At the ωB97M-V/SMD//B3LYP-D4 level, the aqueous cleavage of the Si-O bond of Si(OH)-O at a corner of the prism Si6O9, on the edge between its two triangles, whose other corners bear H (a cluster model of SiO2) by HF with H3O⁺ (3 further explicit waters, etchant at 1 mol/L, its parts already together, an alternative to the lowest path found, associative path) (remark: this method missed its lab check) shows a maximum Gibbs energy rise from the reactants or any minimum to a later transition state at 25 °C of 70.0 kJ/mol.
At the LC-ωPBE-D3(BJ)/SMD//B3LYP-D4 level, the breaking of the germanium-germanium bond in GeH(OH)2-GeH3 (a molecular model of germanium) by the HF2⁻ ion in water (associative attack at 1 molar etchant, with 3 more water molecules included explicitly) (remark: this method missed its lab check; ωB97M-V's barriers for Ge and SiGe are far above those from measured etch rates) shows a maximum Gibbs energy rise from the reactants or any minimum to a later transition state at 25 °C of 142.3 kJ/mol and a log₁₀(k_TST/s⁻¹) per bond (25 °C, [etchant] = 1 M) of -12.1.